Simulation summary

alpha-AlF₃ (011̄2), 6-fold coordinated site, reaction Al* + 3 F* + CO(g) → Al vacancy + AlF3(CO)(g) at a top Al atom (originally bonded to 6 F), 1.92 nm² surface cell / rev-vdW-DF2//r2SCAN+rVV10 (remark: not checked against measurements) / ΔE_rxn per atom removed (overall reaction) 4.17 eV
(001) facet of SnF₄, reaction Sn* + 4 F* + 4 C2H6(g) → Sn vacancy + Sn(C2H5)4(g) + 4 HF(g) at a top Sn atom (originally bonded to 6 F), 1.65 nm² surface cell / r2SCAN+rVV10 (remark: this method missed its lab check on which materials etch) / ΔE_rxn per atom removed (overall reaction) 8.05 eV
GaF₃(011̄2) surface with one added formula unit of GaF₃, reaction Ga* + 3 F* + 3 HCOOH(g) → Ga(HCOO)3(g) + 3 HF(g) at the added Ga atom (originally bonded to 6 F), 2.01 nm² surface cell / HSE06-D3(BJ)//r2SCAN+rVV10 (remark: r2SCAN+rVV10 missed its lab check on which materials etch) / ΔE_rxn per atom removed (overall reaction) 1.90 eV